Al(C2H5)2I adsorbed on Al-terminated Al3Ta(110) | detailed balance with unit sticking on rev-vdW-DF2 (remark: this method missed its lab check on binding energies; some starts fell apart, so it may be short-lived) | log10 of the desorption rate constant in s⁻¹ (200 °C) -0.3 | log10 of the desorption rate constant in s⁻¹ (300 °C) 2.9
GaF3(01-12) (5-fold-coordinated site), reaction GaBr* + F* + HBr(g) → GaBr2* + HF(g) at a top Ga atom (originally bonded to 5 F), 2.01 nm² cell | r2SCAN+rVV10 (remark: not checked against measurements; a state may be metastable) | reaction energy of the ligand's uptake 0.16 eV
2H-MoTe2 (P6_3/mmc), substitutional F impurity at the Te site (FTe) | r2SCAN+rVV10 with HSE06 band edges (remark: this method missed its lab check) | highest stable charge 1 e | lowest stable charge 0.00 e
AbC CaB-stacked PtSSe on HfS2, with PtSSe ordered Se-Pt-S from the bottom, sites lettered from the bottom, anions in capitals, strained to a common lattice | HSE06-D3(BJ) on r2SCAN+rVV10 geometries (remark: not checked against measurements; sensitive to the layer spacing, which this method didn't relax) | energy relative to AbC AbC stacking 133.84 meV per unit cell
pseudomorphic Si0.5Ge0.5 on Si(001), Ge atom (bonded to 1 Si at 2.40 Å and 2 Ge at 2.45 to 2.60 Å; 2.1 Å from the defect's centre; 4.9 Å into the Si0.5Ge0.5 from the interface) at a Ge vacancy (charge 0; 3.5 Å into the Si0.5Ge0.5 from the interface) in a stack | PBEsol ΔSCF on HSE06 geometries (remark: atoms' shifts narrowly missed their lab check; one small model of the interface) | core-level Ge 2p binding-energy shift (relative to the same atom without the defect) -0.23 eV | initial-state part of the Ge 2p shift (relative to the same atom without the defect) 0.05 eV | final-state (screening) part of the Ge 2p shift (relative to the same atom without the defect) -0.28 eV
O vacancy close to the GaAs(110)/HfO2 interface, 0.8 Å into the amorphous HfO2 from interface 1, the upper (110) face of GaAs against HfO2, at a site bonded to 1 Ga + 2 Hf | DFT-HSE06 (remark: one site in one model; one charge is only metastable; this method missed its lab check; includes rebonding) | vertical level above valence band of GaAs (charge +1 to 0) 0.35 eV | relaxation energy after the vertical transition (charge +1 to 0) 0.63 eV | mass-weighted displacement ΔQ between the charge states (+1/0) 4.8 amu^½ Å
amorphous In-Zn oxide (In:Zn = 2:1), random atom, defect-free | r2SCAN ΔSCF (remark: not checked against measurements; a learned potential made the glass) | core-level Zn 2p binding-energy shift (relative to its element's mean in the defect-free film, highest of 16 sites) 0.52 eV | scatter (1σ) of the core-level Zn 2p binding-energy shift (over 16 sites) 0.29 eV | core-level Zn 2p binding-energy shift (relative to its element's mean in the defect-free film, mean over the 13 sites where it's bonded to 4 O) -0.02 eV | core-level Zn 2p binding-energy shift (relative to its element's mean in the defect-free film, mean over the 3 sites where it's bonded to 5 O) -0.17 eV
reaction 2 Ni(acac)2(g) + 7/2 [Al(N(CH3)2)3]2(g) + 13/2 H2(g) → Ni2Al3(s) + 4 Al(N(CH3)2)2(acac)(g) + 13 HN(CH3)2(g), acac: acetylacetonate | rev-vdW-DF2 (remark: this method missed its lab check, putting depositions too far uphill) | electronic reaction energy -1.80 eV | reaction free energy with each gas at 1 bar (200 °C) -6.61 eV | reaction free energy with each gas at 1 bar (300 °C) -7.78 eV | reaction free energy with each gas at 1 bar (400 °C) -8.91 eV
wet-etch step in which HF and H3O⁺ in water jointly break the Si-N bond of the SiCN cluster model SiF3-N(CH3)2, 3 further explicit waters, etchant at 1 mol/L, its parts already together, associative path | ωB97M-V/SMD//B3LYP-D4 (remark: this method missed its lab check; ωB97M-V's Si-N barriers are far below those from measured etch rates) | Gibbs energy barrier at 25 °C (largest rise from the reactants or any minimum reached first) 70.8 kJ/mol | log10 of the Eyring rate per bond in s⁻¹ (25 °C, 1 mol/L of preassociated etchant) 0.4
hydroxylated m-ZrO2 ((-111)) with surface densities of 2.3 terminal OH, 2.3 bridging OH and 2.3 H2O per nm², reaction O-H* + Ti(OiPr)4 → O-Ti(OiPr)3* + iPrOH (first ligand exchange), 1.33 nm² cell | rev-vdW-DF2//r2SCAN+rVV10 (remark: not checked against measurements) | adsorption energy before reaction (negative if bound) -2.03 eV | reaction energy (from the separated reactants to the separated products) -0.74 eV | reaction energy (from the separated reactants to the separated products, at the best site found) -1.80 eV | reaction energy (from the separated reactants to the adsorbed products, before desorption) -1.45 eV | desorption energy of the gaseous product 0.71 eV
zinc-blende GaAs (F-43m), Ti on Ga's site, charge -1, 2 unpaired electrons | DFT-PBEsol (remark: from a small supercell, whose images affect the defect strongly) | distance from Ti to As (the 4 nearest As) 2.48 Å
tetragonal Al2Cu (I4/mcm), W-O pair (W on Al's site and interstitial O), θ phase structure, 96-site supercell, 3.90 Å apart, sharing no host neighbours, O beside 4 Al | DFT-r2SCAN (remark: leaves out electrons at density maxima between the atoms) | Bader charge of W -1.03 e | Bader charge of O -1.84 e
*SiI2OCH3 decomposition to *CH3O + *SiI2 over the Si-terminated (021) facet of ZrSi2 (lattice constants c < a < b) | rev-vdW-DF2 (remark: not checked against measurements) | reaction energy (each species adsorbed separately) -0.38 eV
rearranged bare C54-TiSi2(001) carrying 3.8 adsorbed S per nm², reaction 1/2 S2(g) → S(surface), 1.57 nm² cell | RPBE//r2SCAN+rVV10 (remark: not checked against measurements; a rebuilt layer, which a real surface needn't reach) | mean reaction energy (from zero up to this coverage) -2.27 eV | mean reaction energy (from 0.6 per nm² up to this coverage) -2.25 eV
orthorhombic RhSi (Pnma), dissolved Cd, rich limits set by the pure elements or spontaneous vacancies, ignoring other compounds | PBEsol on r2SCAN geometries (remark: not checked against measurements) | equilibrium activation energy of diffusion as an interstitial, from its most stable site (Rh-rich) 4.74 eV | equilibrium activation energy of diffusion as an interstitial, from its most stable site (Si-rich) 4.68 eV
otherwise hydrogen-covered germanium (001)-(2×1) surface, reaction GeCl4(g) → GeCl3* + Cl* (dissociative adsorption) at the two atoms of one dimer (bare Ge and bare Ge), 2.56 nm² cell | RPBE//r2SCAN+rVV10 (remark: r2SCAN+rVV10 missed its lab check on barriers) | activation barrier (from the adsorbed state) 0.17 eV | transition-state energy (relative to the separated reactants) 0.46 eV | reverse barrier 1.80 eV | overall barrier (largest rise from any state to a later one) 0.46 eV
the reaction HCOOH* → HCOO* + H* on Ru(0001) precovered with 4.9 C2H5 per nm², 1.02 nm² cell | r2SCAN+rVV10//rev-vdW-DF2 (remark: not checked against measurements; the layer has a lower arrangement that the search missed; the search may have missed a lower arrangement of the layer) | reaction energy (each species adsorbed separately) -1.48 eV
WO2Cl2(ads) → WO2Cl(ads) + Cl(ads) on Si-terminated tetragonal WSi2(112), N(CH3)2-precovered at 4.0 nm⁻², 1.24 nm² cell | optB88-vdW//rev-vdW-DF2 (remark: the same calculation in rev-vdW-DF2 missed its lab check on clean surfaces' barriers; the surface itself rearranges; the layer rearranges into a higher form than its reference, and a lower one may exist; the saddle has no imaginary mode on a rigid slab) | activation barrier from the adsorbed reactant 0.80 eV
a-In-Zn-O (cation ratio In:Zn = 1:3), In atom (bonded to 6 O at 2.13 to 2.36 Å), defect-free, quenched sample 7 | DFT-r2SCAN (remark: such values missed their lab check, which had only other elements; a learned potential made the glass) | quadrupole coupling C_Q of ¹¹⁵In -104 MHz | field-gradient asymmetry η 0.43
amorphous HfO2 surface with F at an areal density of 6.7 atoms/nm², surface Hf atom (bonded to 5 O and F, and to C of the adsorbate; 3.4 Å below the adsorbate-free surface's top heavy atom) beside intact adsorbed Ru(EtCp)2, coverage 0.84 per nm² | r2SCAN ΔSCF on r2SCAN+rVV10 geometries (remark: its lab check passed, but had no case like this; one small patch, and a learned potential made the glass; the surface is metastable, as it has a lower form; less sure for a transition metal in a compound) | initial-state part of the Hf 4f7/2 shift (relative to the substrate's own line) 0.61 eV
Cl-terminated Si(100)-(2×1) (one Cl per dimer atom), etch step Cl2(g) → Cl (held as an anion, near the surface but with no covalent bond to it) + Cl (on the site's own Si and its neighbour Si), with the surface's Si-Si parted (the first reaction of Cl2 near the Si-Ge back bond of (*Ge)(*Si)(*SiCl)SiCl; Ge in place of one of the site's Si neighbours), 1.18 nm² cell | transition-state theory on HSE06-D3(BJ)//r2SCAN+rVV10 with a ωB97M-V cluster correction (remark: r2SCAN+rVV10 missed its lab check on barriers; another bond may react more easily) | log10 of the rate of crossing the barrier in s⁻¹ (from the gas at 1 Torr, per free site, 25 °C) -13.0 | log10 of the rate of crossing the barrier in s⁻¹ (from the gas at 1 Torr, per free site, 250 °C) -6.3 | log10 of the rate of crossing the barrier in s⁻¹ (from the gas at 1 Torr, per free site, 600 °C) -2.7 | log10 of the rate constant of crossing the barrier in s⁻¹ (from the adsorbed state, 25 °C) -5.5 | log10 of the rate constant of crossing the barrier in s⁻¹ (from the adsorbed state, 250 °C) 1.9
single interstitial Mo atom in a-Ta3N5, charge +6, mean over cells | r2SCAN+rVV10 on r2SCAN geometries (remark: not checked against measurements; a learned potential made the glass; a lower path may be missing) | barrier to migrate 10 Å from its lowest site 5.45 eV
BSG dielectric containing four boron atoms per 15 silicon atoms (represented by Si30B8O72), reaction Si-O + HCl → Si-Cl + H-O of one molecule with one Si-O bond, at one 1.62 Å bond picked as typical, with the attacked Si bonded to 4 O, and the leaving O to 2 Si at an angle of 151° to the bond | r2SCAN+rVV10 (remark: the glass is a bond-switching model) | zero-point correction to the energy of the molecule beside the bond before it reacts (relative to the free gas and the empty glass) 0.05 eV | zero-point correction to the reaction energy (from the free gas and the empty glass) 0.15 eV
S substituted on the Ni sublattice at the Si-terminated NiSi2(111) ‖ Si-terminated 3C-SiC(111) coincidence interface, substituting on the most compressed Ni site, one solute atom per 1.13 nm², matched at 9:13 surface cells, rotated by 13.9°, SiC strained by 2.9% and 2.9% | DFT-r2SCAN (remark: not checked against measurements; an idealized interface, with no sites tried inside the SiC) | segregation energy from a substitutional site in bulk NiSi2 (negative if bound) -1.14 eV